DFT results

Crystal, Space group, System, Method, Remark, Result
gaseous IrOI, -, name: iodooxoiridium, B2GP-PLYP-D3(BJ)//ωB97X-D3(BJ), not checked against measurements; a ground state's spin is unsure; spin-contaminated, adiabatic EA 2.62 eV
4H-SiC, -, "interstitial H, 4H polytype, charge -1, no free-carrier scattering, 1e20 defects/cm³, averaged over directions", PBEsol (partly with r2SCAN force constants) + T-matrix and Boltzmann transport, the same calculation in r2SCAN missed its lab check on dopants that give free carriers; the defect's scattering is probably a little low, phononic thermal conductivity kph at 200 K 498 W m⁻¹ K⁻¹; phononic thermal conductivity kph at 400 K 190 W m⁻¹ K⁻¹; phononic thermal conductivity kph at 600 K 121 W m⁻¹ K⁻¹
a-Si3N4 with an areal density of 4.3 per nm² for NH2 and 4.3 per nm² for NH, -, "butanal adsorbed, 1.16 nm² cell", transition-state theory on ωB97M-V//r2SCAN+rVV10, not checked against measurements; one patch of a glass that a learned potential made; the slab has a lower form, Arrhenius Ea for molecular desorption at 250 °C 0.63 eV; log10 of the first-order rate constant for molecular desorption in s⁻¹ at 150 °C 9.4; log10 of the first-order rate constant for molecular desorption in s⁻¹ at 250 °C 10.9; log10 of the first-order rate constant for molecular desorption in s⁻¹ at 350 °C 11.8; log10 of the first-order rate constant for molecular desorption in s⁻¹ at 450 °C 12.5
gas-phase dissociative electron attachment e⁻ + guan → (CH3)2CHNCNCH(CH3)2⁻ + NMe2, -, "parent molecule: the neutral radical of the N,N'-diisopropyl-2-dimethylamidoguanidinato ligand", B2GP-PLYP-D3(BJ)//ωB97X-D3(BJ), not checked against measurements, thermodynamic energy threshold E_thr at 0 K 1.06 eV
Co ad-cluster of 3 atoms on Ti(0001), -, "lowest form found, unreacted with the surface", DFT (PBEsol), the same calculation in r2SCAN+rVV10 missed its lab check; includes a change of the slab's own moment; the program warned about an electronic state; the slab's magnetism may be an artefact; its magnetic state differs between methods, "average adatom–adatom binding energy per atom of the cluster, isolated-adatom reference (positive = attractive) 0.03 eV; energy cost of splitting off one atom as an isolated adatom 0.13 eV; E_f/atom, referenced to the bulk metal 0.01 eV; cluster binding energy per atom with respect to atoms in vacuum (> 0 if bound) 5.81 eV"
monoclinic InAl7N8, "Cm, monoclinic", "W replacing In, an ordered alloy", DD-RSH-CAM, -, "zero-phonon transition energy for hole capture by the q = +1 defect 2.68 eV; dFC (hole capture, initial charge state +1) 0.73 eV; average phonon energy ⟨ħω⟩ for hole trapping at a defect of charge +1 89 meV; lower limit of the Huang-Rhys parameter for hole capture at q = +1 8.3; classical energy barrier for hole capture by multiphonon emission at charge +1 1.31 eV; luminescence band maximum for radiative capture of a hole by the defect with charge +1 1.95 eV"
aqueous cleavage of the Si-N bond of Si(NHSiH3)2(OH)-NHSiH3 (a cluster model of silicon nitride) by NH2OH (by its O), -, "3 further explicit waters, etchant at 1 mol/L, associative path", r2SCAN-D4/SMD//B3LYP-D4, this method missed its lab check, "ΔG(TS3, Si–N cleavage) vs. separated reactants at 25 °C 37.7 kJ mol⁻¹; product-complex free energy at 25 °C, referenced to the free reactants -4.7 kJ mol⁻¹"
an N vacancy near the interface of Al2SiO5 on GaN(0001), -, "1.5 Å into the GaN from interface 1, the Ga face, (0001), of GaN against Al2SiO5, total charge +2, reaction: H in the N vacancy → the vacancy + H on a nearby anion", r2SCAN meta-GGA, one path at one site in one model; not checked against measurements, "ETS − EIS 2.09 eV; reverse activation energy 1.28 eV; reaction energy, ΔE 0.81 eV"
a Si dangling bond (backed by two Si and one O) near the interface of SiO2 on Si(001), -, "1.2 Å into the Si from interface 1, total charge 0, reaction: Si-H + H2O → Si-OH + H2", r2SCAN+rVV10 + transition-state theory with a kT/h prefactor, one path at one site in one model; the products have a lower arrangement; not checked against measurements, "log10 kr (s⁻¹, ZPE-corrected, T = 125 °C) -0.4; log10 kr (s⁻¹, ZPE-corrected, T = 400 °C) 5.3"
gas-phase ion-pair formation e⁻ + Ni(CO)3(PMe3) → Ni(CO)2(PMe3)⁻ + CO⁺ + e⁻, -, -, ωB97M-V//ωB97X-D3(BJ), not checked against measurements; the double hybrid and the other functionals disagree, thermodynamic energy threshold E_thr at 0 K 15.07 eV
amorphous In-Ga-Zn oxide (In:Ga:Zn = 5:1:6), -, "Ga atom (bonded to 4 O; 3.91 Å from the defect) at an O vacancy holding two H (charge 0; as two H on metals; the missing O was bonded to 1 In and 3 Zn; nearest metals Zn at 1.9 Å, Zn at 1.9 Å, In at 2.1 Å, Zn at 2.2 Å and In at 3.6 Å)", LAK on r2SCAN geometries, such values missed their lab check; a learned potential made the glass, NQCC C_Q for Ga-71 -20.3 MHz
gas-phase ion-pair formation e⁻ + Ga(C5Me5)Me → GaMe⁺ + C5Me5⁻ + e⁻, -, -, ωB97M-V//ωB97X-D3(BJ), not checked against measurements, thermodynamic energy threshold E_thr at 0 K 7.57 eV
Ir adatom on a free-standing 1H-MoSe2 monolayer with a V_Se2 column vacancy (top and bottom Se of the same column missing), -, -, RPBE on r2SCAN+rVV10 geometries, the same calculation in r2SCAN+rVV10 missed its lab check, "Eb at the lowest-energy site, relative to the free atom (positive = bound) 4.52 eV; ETS − E_free atom for penetration through the sheet -3.78 eV; energy of the most strongly bound site measured from the adatom state on the pristine sheet -2.32 eV; energy at the through-sheet saddle point with respect to an adatom on the defect-free sheet -1.59 eV"
wurtzite GaN, P63mc, "Fe on Ga's site, charge -1, spin 2, about Cs symmetry, nucleus: Ga with 4 N at 1.90 to 1.97 Å, 3.18 Å from the atom with the most spin", r2SCAN on HSE06 geometries, the isotropic part lacks core polarization; in a test radical the isotropic part was over 25% off the all-electron value, isotropic hyperfine parameter a(⁶⁹Ga) 10.2 MHz; dipolar hyperfine coupling T(⁶⁹Ga) (A∥ = A_iso + 2T) 0.75 MHz
BF2 adsorbed on the Ir (111) facet, -, -, r2SCAN+rVV10//rev-vdW-DF2, the same calculation in rev-vdW-DF2 missed its lab check, "reaction energy to form it from the gases HF, BH3 and H2 -4.04 eV"
Σ19 (532)[-111] symmetric tilt grain boundary in diamond-cubic Ge, -, -, HSE06 hybrid DFT, not checked against measurements; a lower structure may exist; may depend on the cell's size, GBE (grain boundary energy) 0.742 J/m^2
interstitial H near the interface of amorphous Al2O3 on amorphous InGa3Zn2O8, -, "0.6 Å into the amorphous InGa3Zn2O8 from interface 1, bonded to 1 O at charge +1, bonded to 1 Ga + 1 Zn at charge -1, Fermi level at the VBM of amorphous InGa3Zn2O8, against H2 molecules", HISS, one site in one model; its depth differs with its charge; not checked against measurements, formation energy of the -1 charge state 4.69 eV
"indium gallium oxide (amorphous, 1 In per 1 Ga)", -, "Ga atom (neighbours O at 1.84, 1.88, 1.88 and 1.90 Å; nearest metal Ga at 3.07 Å; 4.72 Å from the defect) at an O vacancy (charge +1; the missing O was bonded to 3 Ga; nearest metals Ga at 1.8 Å, Ga at 2.5 Å, Ga at 2.7 Å, In at 3.0 Å and Ga at 3.3 Å)", HSE06 on r2SCAN geometries, not checked against measurements; a learned potential made the glass; it may ionize in a larger cell; this method's Ga and In couplings were 30 to 70% too small in two measured radicals; the isotropic part lacks core polarization; this form is never the stable one in HSE06, "⁶⁹Ga Fermi-contact hyperfine constant 151 MHz; principal hyperfine parameter Aii(⁶⁹Ga), smallest by absolute value 148 MHz; ⁶⁹Ga HFC tensor principal value of intermediate magnitude 148 MHz; largest-magnitude ⁶⁹Ga A-tensor principal component 158 MHz"
(2×1)-reconstructed Si(100) surface with each dimer atom capped by a single H, -, "band of the C-C stretch of CH bonded to two C and Hf (2 modes per cell) at the reacting site after the step Si-H* + HfCp(NMe2)3 → Si-Hf(C5H5)(NMe2)2* + HNMe2, 1.2 nm² cell", rev-vdW-DF2, the product may have lower forms, intensity-weighted mean harmonic frequency 1360 cm-1
tetragonal MoSi2, "I4/mmm, tetragonal", "(103) face, C11b structure, 16.2 Å slab, relaxed in the 1×1 cell, cut between atomic planes 2.00 Å apart, with Mo and Si outermost on both sides, for the outermost Si atom", r2SCAN meta-GGA, r2SCAN probably overstates the clean faces' magnetism, outward relaxation relative to the bulk-terminated position 0.03 angstrom; magnitude of the lateral shift from the unrelaxed bulk position 0.02 angstrom; Bader charge -0.16 e; nearest-neighbor Si-Si distance 2.571 angstrom
the gas-phase reaction Al(CH3CH(CH2)CH3)I2 → AlHI2 + CH3C(CH2)CH3, -, -, transition-state theory on CCSD(T)//PBE0-D3(BJ) with Lindemann falloff, the same calculation in ωB97M-V missed its lab check on main-group rates, lg(k/s⁻¹) at 300 °C in 100 Pa of N2 1.6
gas-phase dissociative electron attachment e⁻ + C6H5F → Ph⁻ + F, -, parent molecule: fluorobenzene, B2GP-PLYP-D3(BJ)//ωB97X-D3(BJ), not checked against measurements, thermodynamic energy threshold E_thr at 0 K 4.34 eV
Cu self-diffusion along the coincidence interface of Cu(111) with Mo(110), -, "matched at 10:8 surface cells, rotated by 5.3°, Mo strained by 0.3% and -1.7%", RPBE, the same calculation in r2SCAN missed its lab check; an idealized interface, diffusion barrier of the Cu vacancy along [-101] 0.46 eV; diffusion barrier of the Cu vacancy along [1-21] 0.62 eV; Em of the Cu self-interstitial along [-101] 0.37 eV; Em of the Cu self-interstitial along [1-21] 0.60 eV
ZrSi, Cmcm, stoichiometric crystal, RPBE + transition-state theory with r2SCAN vibrations, the same calculation in r2SCAN missed its lab check on diffusion in compounds; a lower path may exist, "Ea of the formula-unit net-transport diffusivity (not tracer) at 300 °C, ∥ b 6.35 eV; log10 Db of whole formula units (Db in cm²/s, net transport along b, not tracer) at 100 °C -84.4; log10 Db of whole formula units (Db in cm²/s, net transport along b, not tracer) at 300 °C -54.5; log10 Db of whole formula units (Db in cm²/s, net transport along b, not tracer) at 400 °C -46.2"
"CHF3 adsorbed on hydroxylated hexagonal La2O3(0001), with 10.0 OH per nm²", -, "coverage 0.83 per nm², intact", ωB97M-V//r2SCAN+rVV10, "not checked against measurements; one of several forms of this termination; the surface is metastable, as it has a lower form", "energy of adsorption, negative when adsorption is favorable -0.45 eV"
an O vacancy with added N near the interface of amorphous HfO2 on amorphous In3GaZn2O8, -, 0.5 Å into the amorphous In3GaZn2O8 from interface 1, r2SCAN meta-GGA, one site in one model; a metastable level in HSE06; the glass itself may hold the carrier; includes a wider rearrangement of the stack; the same calculation in HSE06 missed its lab check, "ε(+3/+2) − E_VBM, a-In3GaZn2O8 0.89 eV; ε(+2/+1) − E_VBM, a-In3GaZn2O8 0.67 eV"
wurtzite AlN, P63mc, "Br on N's site, charge +2, no free-carrier scattering, 1e20 defects/cm³, averaged over directions", HSE06 (partly with r2SCAN force constants) + T-matrix and Boltzmann transport, the same calculation in r2SCAN missed its lab check on dopants that give free carriers; the defect's scattering is probably a little low, lattice thermal conductivity at 300 K with a boundary scattering length of 20 nm 25.9 W m⁻¹ K⁻¹; lattice thermal conductivity at 300 K with a boundary scattering length of 100 nm 48.7 W m⁻¹ K⁻¹; lattice thermal conductivity at 300 K with a boundary scattering length of 1000 nm 75.2 W m⁻¹ K⁻¹
the gas-phase dissociation SnMe2Et → SnMeEt + CH3, -, -, B2GP-PLYP-D3(BJ)//ωB97X-D3(BJ), not checked against measurements, BDE at 0 K 1.59 eV
bare copper(111), -, "full inhibitor layer of trimethoxy(phenyl)silane (bound by SiPh(OMe)3 → SiC9H13O3* + ½ H2), 1.48 nm² cell, 2.0 molecules per nm²", optB88-vdW//r2SCAN+rVV10, r2SCAN+rVV10 missed its lab check on layers' densities and losses; the full layer is unfavourable at 200 °C and 100 Pa; this layer may not form, "mean reaction energy, ΔE_rxn, per molecule -0.18 eV; reaction energy for reinstating the most weakly bound molecule in the layer -0.20 eV"
"a stack of MoSe2, MoSe2 and WSe2 (bottom to top) in AbA CaC BcB stacking", -, "sites lettered from the bottom, anions in capitals, strained to a common lattice", HSE06 on r2SCAN+rVV10 geometries, not checked against measurements, fraction of the CBM probability density in layer 2 from the bottom 100 %; fraction of the CBM probability density in layer 3 from the bottom 0.00 %
InGaZnO4, P2/m, "Se on O's site, with its cations ordered, in its lowest form at each charge", HSE06 hybrid DFT, not checked against measurements, "relaxation volume in charge state 0 18.9 Å³; rate of change of formation energy with (001) in-plane biaxial tensile strain at charge 0 -10 meV/%; dE_f/dε (uniaxial stress ∥ [100], tensile ε > 0, q = 0) -7 meV/%"
monoclinic Pd7Ga3, "C2/m, monoclinic", "r2SCAN structure, axes b < c < a", r2SCAN + SOC + Boltzmann transport with a constant mean free path, the same calculation in r2SCAN missed its lab check; so anisotropic that a polycrystal's value can lie far from the mean, directional mean of the ordinary Hall coefficient for ωcτ ≪ 1 at 295 K (RH < 0 for electrons) 0.396 ×10⁻¹⁰ m³/C